Calculated properties

compound & space group & system & method & remark & result \\
\hline
S5TeZr3 & P3m1 & at a pressure of 6 GPa & DFT-LDA & - & density of states within about 0.2 eV of the Fermi energy 0.237 states/eV per atom \\
Au2Zn4GeSi & P-6m2 & - & HSE & doubtful & density of states within about 0.2 eV of the Fermi energy 0.405 states/eV per atom \\
Al4HfNb & F-43m & - & OFR2 & - & density of states within about 0.2 eV of the Fermi energy 0.398 states/eV per atom \\
BHfInTi2 & P4/mmm & - & r²SCAN+SOC & - & density of states within about 0.2 eV of the Fermi energy 0.626 states/eV per atom \\
Ir7In & Fm-3m & - & GGA-PBEsol & doubtful & density of states within about 0.2 eV of the Fermi energy 0.770 states/eV per atom \\
CN2TaZr2 & I4mm & - & r²SCAN+SOC & - & density of states within about 0.2 eV of the Fermi energy 0.280 states/eV per atom \\
HfNbCGa & P63mc & on the lattice of HfNbCSn & OFR2 & - & density of states within about 0.2 eV of the Fermi energy 0.320 states/eV per atom \\
Pt2SSe5Zr & P3m1 & uniaxial strain ε = +2.25% along [0001] & rVV10 & - & density of states within about 0.2 eV of the Fermi energy 0.127 states/eV per atom; E_strain 1.171 meV per atom; applied uniaxial stress (σ > 0 for tension) 0.720 GPa \\
1T-niobium diselenide & - & at a pressure of 2 GPa & rVV10 & - & density of states within about 0.2 eV of the Fermi energy 0.611 states/eV per atom; average vF 4.573 10⁵ m/s \\
C3Pb3Si2 & Fmm2 & - & GGA-PBEsol & - & density of states within about 0.2 eV of the Fermi energy 0.534 states/eV per atom \\
MgScZr2N & P4/mmm & - & DFT-LDA & - & density of states within about 0.2 eV of the Fermi energy 0.479 states/eV per atom \\
BiNbSi & P4/nmm & - & GGA-PBEsol & - & density of states within about 0.2 eV of the Fermi energy 0.286 states/eV per atom; modulus of rigidity (Hill average) 87.82 GPa; aggregate Young's modulus Y (VRH) 213.7 GPa; elastic stiffness c11 224.6 GPa; elastic stiffness c12 92.18 GPa; elastic stiffness c13 78.24 GPa \\
Ge2Pt3Sn & P6/mmm & - & HSE & doubtful & density of states within about 0.2 eV of the Fermi energy 0.300 states/eV per atom \\
LaPd2Pt2Ag & Imm2 & - & vdW-DF-cx+U & - & density of states within about 0.2 eV of the Fermi energy 0.749 states/eV per atom \\
GeTaV & Imma & - & N12 & - & density of states within about 0.2 eV of the Fermi energy 0.737 states/eV per atom \\
Cd3Pt & C2/m & - & r²SCAN+SOC & - & density of states within about 0.2 eV of the Fermi energy 0.334 states/eV per atom; average vF 8.968 10⁵ m/s \\
AsBiLa4PSb & P2/m & - & SOGGA & - & density of states within about 0.2 eV of the Fermi energy 0.192 states/eV per atom \\
AlPtZr & P-62m & - & rSCAN & doubtful: it relaxed to a cell whose proportions differ from the given one's by over 8% & density of states within about 0.2 eV of the Fermi energy 0.582 states/eV per atom \\
MnNb5 & Cmmm & - & revTPSS & - & density of states within about 0.2 eV of the Fermi energy 0.971 states/eV per atom \\
SnTe4Ti & P3m1 & +0.75% isotropic strain within the (0001) plane & DFT-LDA & - & density of states within about 0.2 eV of the Fermi energy 0.592 states/eV per atom; E_strain 0.492 meV per atom; average in-plane stress (tensile positive) 0.562 GPa \\
IrRuSi2 & Pmn21 & - & mBEEF & - & density of states within about 0.2 eV of the Fermi energy 0.265 states/eV per atom \\
Nb3C2 & R-3c & - & r²SCAN+SOC & - & density of states within about 0.2 eV of the Fermi energy 0.504 states/eV per atom \\
BePbSb2 & I-42d & +2% isotropic strain within the (100) plane & r²SCAN & - & density of states within about 0.2 eV of the Fermi energy 0.101 states/eV per atom; E_strain 5.192 meV per atom; average in-plane stress (tensile positive) 1.377 GPa \\
HfNbMo2C4 & Pmm2 & - & SOGGA11 & - & density of states within about 0.2 eV of the Fermi energy 0.457 states/eV per atom \\
AgBTi & Cmcm & +1.2% isotropic strain within the (100) plane & BLYP & - & density of states within about 0.2 eV of the Fermi energy 0.459 states/eV per atom \\
Pd3V & Pm-3m & (111) in-plane biaxial strain of +2.4%, no out-of-plane cell relaxation & GGA-PBEsol & not the ground state & density of states within about 0.2 eV of the Fermi energy 1.217 states/eV per atom; average vF 2.135 10⁵ m/s; spin polarization P close to the Fermi level 88.23 %; maximum local spin moment 1.397 μB; E_strain 23.65 meV per atom; average in-plane stress (tensile positive) 10.35 GPa \\
PSnW2 & P4mm & - & GGA-PBEsol & - & density of states within about 0.2 eV of the Fermi energy 0.514 states/eV per atom; average vF 4.177 10⁵ m/s; modulus of rigidity (Hill average) 117.3 GPa; aggregate Young's modulus Y (VRH) 288.1 GPa; elastic stiffness c11 313.5 GPa; elastic stiffness c12 130.8 GPa \\
Al3CdRu2 & P4/mmm & - & GGA-PBEsol & - & density of states within about 0.2 eV of the Fermi energy 0.266 states/eV per atom; modulus of rigidity (Hill average) 77.63 GPa; aggregate Young's modulus Y (VRH) 195.3 GPa; elastic stiffness c11 290.9 GPa; elastic stiffness c12 95.52 GPa; elastic stiffness c13 91.19 GPa \\
B2Bi5Ga3 & I-4m2 & - & HSE & - & density of states within about 0.2 eV of the Fermi energy 0.062 states/eV per atom \\
Au2CaGa4Y & Amm2 & - & rMS-RPBEl & - & density of states within about 0.2 eV of the Fermi energy 0.235 states/eV per atom \\
Hf2N2Zr & R-3m & - & OFR2 & - & density of states within about 0.2 eV of the Fermi energy 0.335 states/eV per atom \\
AlNb2C2 & Immm & - & HSEsol+SOC & - & density of states within about 0.2 eV of the Fermi energy 0.339 states/eV per atom \\